compound; space group; functional; electron band mass [m₀]
Al4B3P7; Imm2; SCAN; 0.36